DFT results

Formula; Space group; Method; Enthalpy of formation [eV per atom]
gold indium telluride (Au2InTe); P4/mmm; r²SCAN; -0.11
strontium silicide (Sr3Si5); Fdd2; r²SCAN; -0.43
NdCd intermetallic; Pm-3m; r²SCAN; -0.38
HgCrO4; P21/c; r²SCAN; -1.32
thallium indium gallium iodide (Tl2InGaI4); P2/m; r²SCAN+rVV10; -0.53
potassium lead yttrium bromide (KPb2YBr8); P2/m; r²SCAN+rVV10; -1.53
manganese palladium telluride (MnPd4Te); C2/m; r²SCAN; -0.32
Pt2Cu3 intermetallic; C2/m; r²SCAN; -0.14
Pd5InSe; P4/mmm; r²SCAN; -0.41
Bi(BF4)3; P6_3/m; r²SCAN; -2.93
Sr8IrGa2 intermetallic; C2/m; r²SCAN; -0.19
Tl3Mg2CdF9; P-3m1; r²SCAN; -2.81
SrCaCu2 intermetallic; R3m; r²SCAN+rVV10; -0.06
Ca3Pd3Zn; Cmcm; r²SCAN; -0.69
TiNbPd2 intermetallic; Pmmm; r²SCAN; -0.41
KBi3O4I2; Amm2; r²SCAN; -1.32
V6Mo5Pt intermetallic; Immm; r²SCAN; -0.25
La6P2NTe3; C2/m; r²SCAN+rVV10; -1.79
Zr2Ni4GaAl intermetallic; P-3m1; r²SCAN; -0.62
sodium calcium silicide (Na10CaSi12); I-43m; r²SCAN; -0.10
sodium indium titanium sulfide (Na2InTiS4); P2/m; r²SCAN; -1.32
barium gallium nitride (Ba3Ga3N5); P-1; r²SCAN; -0.68
C19H14FeNO3Re; P-1; r²SCAN+rVV10; -0.09
erbium protactinium oxide (ErPa4O10); I4/m; r²SCAN; -3.93